## Si2N2O (space group Cmc21), -1.5% biaxial strain in the (010) plane
hybrid DFT (HSE06) results
calculated smallest direct gap: 6.703 eV

## Ta3Nb3AsP5 (space group Cm), uniaxially strained by -3.6% along [001]
DFT (PBEsol) results
lattice constant a: 11.91 Å
lattice constant b: 3.383 Å
lattice constant c: 9.641 Å
density: 9.336 g/cm³
mean distance to the nearest neighbour: 2.503 Å
shortest distance from Nb to its first shell of neighbours: 2.481 Å

## Sc2InAlN4 (space group P2/m), under biaxial strain of -0.5% in the (001) plane
MACE-MPA-0+D3(BJ) (machine-learned potential) results
energy relative to the unstrained cell: 0.866 meV/atom
mean in-plane stress, positive in tension: -2.608 GPa

## ordered Cd0.5Zn0.5S (space group P3m1), in the CdZnSe2 lattice
Stillinger-Weber (force field) results
lowest optical phonon at the zone centre (negative if imaginary): 97.25 cm⁻¹

## SnGe6SeTe6 (space group Cm), uniaxially strained by +1.5% along [100]
DFT (PBE) results
calculated band gap: 0.43 eV

## Mg5ZnO6 (space group R3)
DFT (LDA) results
energy of formation: -2.78 eV per atom

## NbWMoS6 (space group Cm), +1.5% biaxial strain in the (010) plane
DFT (LDA) results
density of states within about 0.2 eV of the Fermi level: 0.317 states/eV per atom

## Mg2CdZn5O8 (space group Cm), -0.5% biaxial strain in the (001) plane
MACE-MPA-0 (machine-learned potential) results
volume: 12.8 Å³ per atom

## C15 CaAl2 (space group Fd-3m)
DFT (PBEsol) results
density of states within about 0.2 eV of the Fermi level: 0.475 states/eV per atom

## gamma-TiFeH2 (space group Cmmm)
DFT (PBEsol) results
remark: doubtful
density of states within about 0.2 eV of the Fermi level: 0.699 states/eV per atom

## MnO2 (space group P42nm)
DFT (PBE) results
net moment: 0.00 μB per atom

## PbCdSe2 (space group P3m1), under 2 GPa pressure
DFT (PBE) results
volume: 32.9 Å³ per atom

## MoVS2Se2 (space group P-6m2), under biaxial strain of -1.2% in the (0001) plane
SCAN results
largest spin moment on one atom: 1.069 μB

## PdNi3Si2 (space group P-3m1), at 3 GPa
DFT (PBEsol) results
density of states within about 0.2 eV of the Fermi level: 0.545 states/eV per atom

## Ti2CS2 (space group I4/mmm), under 2 GPa pressure
DFT (LDA) results
volume: 15.5 Å³ per atom

## MgCdZnO3 (space group P3m1)
DFT (PBE) results
remark: doubtful
hole mass (harmonic mean over directions): 1.116 m_e